{"formula": "Co₄NiSi₁₀", "sg": "C2/m", "case": "gallium substitutional on silicon (GaSi) (site 4 of 5), 1-in-30 replacement", "xc": "PBE", "lattice constant a [Å]": 6.571, "b [Å]": 3.803, "cell length c [Å]": 15.72, "avg. dopant–NN distance (4 neighbors) [Å]": 2.400, "lattice volume change on a per-atom basis [%]": 0.571}
{"formula": "fcc iridium", "sg": "Fm-3m", "case": "neutral single vacancy (VIr), calculated in a cell of 27 atoms", "xc": "PBE", "DOS near EF (about ±0.4 eV) [states/eV per atom]": 1.058}
{"formula": "LiInSe2", "sg": "Pna21", "xc": "PET-OMAD-S (machine-learned potential)", "volume per atom [Å^3/atom]": 25.9}
{"formula": "HfO₂ (hafnium(IV) oxide)", "sg": "Pca2₁", "case": "(100) face, 10.4 Å thin film", "xc": "PBE", "CBM depth below vacuum [eV]": 2.94, "expt.": "HfO2 (phase not stated): electron affinity = 2.7 eV"}
{"formula": "InI (indium monoiodide)", "sg": "Cmcm", "case": "(010) face, 6.2 Å thin film", "xc": "r2SCAN", "CBM depth below vacuum [eV]": 2.51}
{"formula": "Sr2TiMnO6", "sg": "P4/mmm", "case": "V substituting for Ti, 1 in 4", "xc": "PBEsol", "remark": "not the ground state", "DOS near EF (about ±0.4 eV) [states/eV per atom]": 0.073, "spin polarization near EF [%]": 53.57, "net spin magnetization integrated over the cell [Bohr magnetons]": 13, "largest atomic spin magnetic moment [Bohr magnetons]": 2.535}
{"formula": "Pb₂SSe₅Sn₂", "case": "2D sheet", "xc": "LDA", "DOS near EF (about ±0.4 eV) [states/eV per atom]": 0.298, "mixing enthalpy ΔH_mix with respect to PbSnSe₃ and PbSnS₃ in the same 2D structure [meV/atom]": 4.972}
{"formula": "Ga₂SeTe", "sg": "R3m", "case": "arsenic substitutional on tellurium (AsTe), at a (0001) biaxial strain of -1% (ordered structure's axes), site fraction 1/7", "xc": "PBE+D3(BJ)", "ΔE_sub [eV]": 0.76}
{"formula": "GaInSSe", "sg": "R3m", "case": "2D sheet, 3 monolayers", "xc": "r²SCAN+D3(BJ)", "cleavage energy [J/m²]": 0.29}
{"formula": "Al2InGa2P3As2", "sg": "Cm", "xc": "LDA", "remark": "doubtful: it includes the strain energy of another functional's geometry", "alloy formation enthalpy from the Cm parent compounds In₃Ga₂P₃As₂ and Al₃Ga₂P₃As₂ [meV/atom]": 3.707}
{"formula": "Co₆Pd", "sg": "C2/m", "xc": "LDA (VWN)", "DOS near EF (about ±0.2 eV) [states/eV per atom]": 1.153, "spin polarization near EF [%]": -72.97, "largest atomic spin magnetic moment [Bohr magnetons]": 1.748}
{"formula": "In₂N₅Sc₃", "sg": "C2/m", "xc": "PBEsol", "electron effective mass m* [m_e]": 0.47}
{"formula": "Cd₃Pd", "sg": "Pm-3m", "case": "iron substitutional on palladium (FePd), 1-in-8 replacement", "xc": "r2SCAN", "DOS near EF (about ±0.4 eV) [states/eV per atom]": 0.341, "spin polarization near EF [%]": -10.19, "largest atomic spin magnetic moment [Bohr magnetons]": 2.922}
{"formula": "As₂FeLi₂MnO₈", "sg": "Pmc2₁", "xc": "HSE06", "remark": "not the ground state; doubtful: it includes the strain energy of another functional's geometry", "alloy formation enthalpy from the Pnma parent compounds LiMnAsO₄ and LiFeAsO₄ [meV/atom]": 0.817}
{"formula": "(110)-oriented zinc-blende cadmium monosulfide surface", "sg": "F-43m", "case": "10.5 Å thin film", "xc": "HSE06@PBE", "CBM depth below vacuum [eV]": 4.26, "expt.": "CdS (P63mc): electron affinity = 4.5 eV"}
{"formula": "Ga₃InSe₄", "sg": "Cm", "case": "2D sheet, 2 monolayers", "xc": "PBE+D3(BJ)", "hole effective mass (harmonic mean over directions) [m_e]": 1.868}
{"formula": "(11-20)-oriented CuZn surface", "sg": "R-3m", "case": "5.3 Å thin film", "xc": "PBE", "remark": "doubtful: it includes the strain energy of another functional's geometry", "surface energy [J/m²]": 1.14}
{"formula": "CrN₅Ti₃Zr", "sg": "Cm", "xc": "LAK", "magnetic moment per atom [μB/atom]": 0.24}
{"formula": "Ag₃Au", "sg": "P6₃/mmc", "xc": "PW91", "DOS near EF (about ±0.2 eV) [states/eV per atom]": 0.294}
{"formula": "Mo2S3Te", "sg": "P3m1", "case": "neutral S vacancy (site 3 of 3), 24-atom cell", "xc": "rev-vdW-DF2", "average outward relaxation of the first-neighbor shell around the defect [Å]": -0.013, "maximum host-atom displacement [Å]": 0.068}
{"formula": "(010)-oriented BiGe₂SbTe₅ surface", "sg": "Cm", "case": "12.1 Å thin film", "xc": "WC", "IP [eV]": 4.54}
{"formula": "Bi4Te5S", "case": "sheet", "xc": "PBE+rVV10L", "remark": "doubtful: it includes the strain energy of another functional's geometry", "mixing enthalpy ΔH_mix with respect to Bi₂Te₃ and Bi₂S₃ in the same 2D structure [meV/atom]": 17.61}
{"formula": "(110)-oriented rock-salt cadmium(II) telluride surface", "sg": "Fm-3m", "case": "12.9 Å thin film", "xc": "PBE", "E_vac − EF [eV]": 4.90, "expt.": "CdTe (F-43m): work function = 5.5 eV (approximate, p-type)"}
{"formula": "(110)-oriented BiNa surface", "sg": "P4/mmm", "case": "7.2 Å thin film", "xc": "PBEsol", "DOS near EF (about ±0.2 eV) [states/eV per atom]": 0.906}
{"formula": "MoO3-II", "sg": "P21/m", "xc": "GLLB-SC", "remark": "doubtful", "hole effective mass (harmonic mean over directions) [m_e]": 1.931}
{"formula": "Ag₄SeTe", "sg": "Pc", "xc": "PBEsol+D3(BJ)", "remark": "doubtful: the gap is so narrow that the bands may be crossed or inverted", "computed band-gap energy [eV]": 0.08}
{"formula": "Co₄Fe", "sg": "C2/m", "xc": "PBE", "magnetic moment per atom [μB/atom]": 1.81, "expt.": "Fe0.2Co0.8 (alloy): saturation moment per atom = 1.95 μB"}
{"formula": "N₃TiVZr", "sg": "P3m1", "case": "neutral zirconium antisite on the vanadium site (Zr(V)), calculated in a cell of 24 atoms", "xc": "PBE", "average outward relaxation of the first-neighbor shell around the defect [Å]": 0.070, "maximum host-atom displacement [Å]": 0.075}
{"formula": "galena (lead monosulfide)", "case": "(001) face, 12.1 Å thin film", "xc": "r²SCAN+rVV10", "surface energy [J/m²]": 0.32}
{"formula": "N₄Nb₂TaTi", "sg": "P3m1", "case": "carbon substitutional on nitrogen (CN) (next to 3 Ta and 3 Ti), biaxial ε∥ = +1.5% on (0001), 25% C", "xc": "r2SCAN", "DOS near EF (about ±0.4 eV) [states/eV per atom]": 0.307}
{"formula": "K2S", "sg": "Fm-3m", "xc": "HSEsol", "computed minimum vertical band gap [eV]": 3.415}
{"formula": "BGaNP", "sg": "Pmn2₁", "case": "manganese substitutional on boron (MnB), 1-in-8 replacement", "xc": "PBEsol", "net spin magnetization integrated over the cell [Bohr magnetons]": 2}